Computed values

Calculations on the (11-20) surface of GaSe (space group P63/mmc) (13.4 Å film) with DFT-r2SCAN yield a density of states N(E) averaged over approximately E_F ± 0.2 eV of 0.189 states/eV per atom.

With DFT-PBE, we obtain for the SnCuAu2 (110) surface (space group #99) (5.0 Å film) a density of states N(E) averaged over approximately E_F ± 0.2 eV of 0.491 states/eV per atom.

Calculations on the AuCo2Mn (110) surface (space group #25) (6.4 Å film) with DFT-PBE yield a density of states N(E) averaged over approximately E_F ± 0.2 eV of 1.048 states/eV per atom, an electron spin polarization in an energy window around E_F of -63.47 % and a largest single-site spin moment (m_max) of 3.829 μ_B.

With DFT-PBE, we obtain for the InCuAg2 (11-20) surface (space group #156) (8.9 Å film) (remark: doubtful) a density of states N(E) averaged over approximately E_F ± 0.2 eV of 0.406 states/eV per atom.

With DFT (LDA), we obtain for Nb2CN (space group #164) a density of states N(E) averaged over approximately E_F ± 0.2 eV of 0.422 states/eV per atom and a mean magnitude of the group velocity on the Fermi surface of 4.587 10⁵ m/s.

Calculations on the L21 Zn2AgAu (110) surface (6.6 Å film) with WC yield a density of states N(E) averaged over approximately E_F ± 0.2 eV of 0.365 states/eV per atom.

Calculations on the molybdenum (001) surface (9.5 Å film) with DFT-PBE yield a density of states N(E) averaged over approximately E_F ± 0.2 eV of 0.990 states/eV per atom.

With DFT-PBE, we obtain for YIrCoSi2 (space group I-4m2) a density of states N(E) averaged over approximately E_F ± 0.2 eV of 0.437 states/eV per atom.

With r2SCAN+rVV10, we obtain for the (111) surface of L12 AlFe3 (space group Pm-3m) (10.4 Å film) a density of states N(E) averaged over approximately E_F ± 0.2 eV of 0.584 states/eV per atom, an electron spin polarization in an energy window around E_F of -66.82 % and a largest single-site spin moment (m_max) of 2.703 μ_B.

Calculations on the SnVH (11-20) surface (space group #187) (4.9 Å film) with revPBE yield a density of states N(E) averaged over approximately E_F ± 0.2 eV of 0.675 states/eV per atom.

With DFT-PBEsol, we obtain for the orthorhombic platinum monogermanide (010) surface (7.4 Å film) a density of states N(E) averaged over approximately E_F ± 0.2 eV of 0.425 states/eV per atom.

With DFT (LDA), we obtain for the MoTiN (100) surface (space group #119) (4.2 Å film) a density of states N(E) averaged over approximately E_F ± 0.2 eV of 0.731 states/eV per atom.

With revPBE, we obtain for the Hg2K (110) surface (space group #74) (9.0 Å film) (remark: doubtful) a density of states N(E) averaged over approximately E_F ± 0.2 eV of 0.333 states/eV per atom.

With optB88-vdW, we obtain for the Ta3Ge4Si2 (001) surface (space group #5) (6.7 Å film) a density of states N(E) averaged over approximately E_F ± 0.2 eV of 0.897 states/eV per atom.

Calculations on the NiRuGe2 (110) surface (space group #123) (6.5 Å film) with DFT-PBE yield a density of states N(E) averaged over approximately E_F ± 0.2 eV of 0.664 states/eV per atom.

Calculations on the (010) surface of TiPdSi2 (space group Pmn21) (11.8 Å film) with DFT-PBE yield a density of states N(E) averaged over approximately E_F ± 0.2 eV of 0.618 states/eV per atom.

With revPBE, we obtain for the (010) surface of Ta2AsP (space group Imm2) (6.8 Å film) a density of states N(E) averaged over approximately E_F ± 0.2 eV of 0.528 states/eV per atom.

Calculations on the (010) surface of TaNb2C3 (space group Immm) (6.7 Å film) with DFT-r2SCAN (remark: doubtful: the k-mesh, or the interpolation on it, may be too coarse) yield a density of states N(E) averaged over approximately E_F ± 0.2 eV of 0.372 states/eV per atom.

Calculations on the NiPdSi2 (010) surface (space group #31) (5.4 Å film) with DFT-PBEsol yield a density of states N(E) averaged over approximately E_F ± 0.2 eV of 0.685 states/eV per atom.

With DFT (LDA), we obtain for SnZrSe4 (space group #12) a density of states N(E) averaged over approximately E_F ± 0.2 eV of 0.274 states/eV per atom.

Calculations on AlCo2Si2 (space group #164) with DFT-PBEsol yield a density of states N(E) averaged over approximately E_F ± 0.2 eV of 0.289 states/eV per atom.

Calculations on the L12 Ni3Fe (111) surface (4.0 Å film) with DFT-PBE yield a density of states N(E) averaged over approximately E_F ± 0.2 eV of 1.107 states/eV per atom and a largest single-site spin moment (m_max) of 2.852 μ_B.

Calculations on hexagonal gallium(II) telluride (space group #194) with DFT (LDA) yield a density of states N(E) averaged over approximately E_F ± 0.2 eV of 0.018 states/eV per atom.

Calculations on the (0001) surface of hcp Pd (space group P63/mmc) (9.1 Å film) with DFT-r2SCAN yield a density of states N(E) averaged over approximately E_F ± 0.2 eV of 2.047 states/eV per atom.